Computed values

- Na2SnTeO6 (space group P21/c): r2SCAN, averaged at 300 K, over all directions ⟨mh*⟩ 4.62 m_e
- BGGS (BaGa2GeS6) (space group P1): an optimally tuned hybrid with spin-orbit coupling calculated band gap Eg 4.4 eV [observed: BaGa2GeS6 (trigonal, R3): band gap 3.26 eV]
- RaLaAlO4 (space group P212121): r2SCAN+U ΔSCF, scaled to measurement predicted lowest Ce³⁺ 4f → 5d excitation energy 3.28 eV
- LiN2 (space group P63/mmc): r2SCAN meta-GGA ΔEf -0.3 eV atom⁻¹
- Sr15MgNb8O24N8 (space group Cm): r2SCAN meta-GGA calculated band gap Eg 0.9 eV
- Fe3Pt4Al (space group P4/mmm): r2SCAN meta-GGA largest atomic magnetic moment 3.33 Bohr magnetons, spontaneous magnetization 1.12 T, Fermi-level spin polarization magnitude 58 %, magnetic energy difference ΔE = E_other − EFM (lowest-energy other order) 30 meV per magnetic atom
- Mg18Zn17SnSe18S18 (space group P3m1): HSEsol ΔEf -1.2 eV atom⁻¹
- GeAs2-type silicon diphosphide: r2SCAN+rVV10 ρ 2.41 g/cc, formation energy with respect to competing phases 23 meV atom⁻¹, E_coh 4.12 eV atom⁻¹
- YSb3O9 (space group P21/m): HSE06 hybrid DFT calculated direct gap Eg^dir 3.41 eV
- TlAg3Cu4Al8Te16 (space group I-4): HSEsol atomic volume 29 Å3/atom
- Mn3Co4Ga (space group I4/mmm): r2SCAN meta-GGA largest atomic magnetic moment 3.12 Bohr magnetons, spontaneous magnetization 1.55 T, Fermi-level spin polarization magnitude 72 %, magnetic energy difference ΔE = E_other − EFM (lowest-energy other order) 92 meV per magnetic atom
- zinc-blende aluminum phosphide (space group F-43m): r2SCAN+rVV10 electron density-of-states effective mass 0.77 m_e, density of states effective mass of holes mdh 2.40 m_e, minimum CB to CB+1 separation ΔE_min around the CBM 0.93 eV, m*e along the lightest axis 0.33 m_e, maximum directional electron effective mass 0.33 m_e, magnitude of the exchange splitting of the conduction band edge 0.00 eV
- Sc2SeS2 (space group C2/m): TASK calculated Eg,dir^TASK − Eg,fund^TASK 0.49 eV
- Ba2AgTe4 (space group P-4m2): r2SCAN meta-GGA ΔEf -1.2 eV atom⁻¹
- FeB-type titanium monosilicide (space group Pnma), H_i: r2SCAN meta-GGA binding energy for single-H insertion -0.20 eV, ΔV on adding one H atom 0.8 Å^3, change in total cell magnetisation on addition of one hydrogen atom 0.00 Bohr magnetons
- Rh2AuSn4 (space group C2/m): r2SCAN meta-GGA atomic volume 21 Å3/atom
- YNi2 (space group Fd-3m): r2SCAN meta-GGA magnetic moment 0.0 Bohr magnetons per atom
- ZnTa2N4 (space group Fd-3m): r2SCAN meta-GGA atomic volume 12 Å3/atom
- ordered PbZr0.5Ti0.5O3 (space group P4mm): HSE06 hybrid DFT calculated band gap Eg 3.5 eV
- ordered Rb1.75NaLi0.25CeF6 (space group P1): r2SCAN+U atomic volume 18 Å3/atom
- ReSb7As24Te48 (space group Cm): r2SCAN+rVV10 bulk modulus K 23 GPa
- Y6Al2N (space group Fm-3m): r2SCAN+rVV10 bulk modulus K 66 GPa
- PrAgGe (space group P63mc), (11-24) face: r2SCAN meta-GGA E_surf 1.1 J/m^2
- Mo4N3 (space group Imm2): r2SCAN meta-GGA shear elastic modulus 185 GPa, elastic modulus 473 GPa